DFT results

With vdW-DF-cx, we obtain for triclinic scandium iodide ScI4 (No. 2) a ρ of 4.37 g/cc and a formation energy with respect to competing phases of 52 meV/atom.
With r2SCAN+rVV10, we obtain for ZnNiP2S6 (C2) a ρ of 3.28 g/cc, a formation energy with respect to competing phases of 3 meV/atom and a cohesive energy (E_coh) of 3.69 eV atom⁻¹.
Calculations on tetragonal K3Al12O4N10 (No. 111) with r2SCAN+rVV10 yield a ρ of 2.41 g/cc, a formation energy with respect to competing phases of 131 meV/atom, a cohesive energy (E_coh) of 5.50 eV atom⁻¹ and a Fermi-level density of states of 0.11 per eV per atom.
Calculations on Mg2ZnTe3O12 (P-31m) with r2SCAN yield a ρ of 5.55 g/cc, a formation energy with respect to competing phases of 70 meV/atom and a cohesive energy (E_coh) of 4.08 eV atom⁻¹.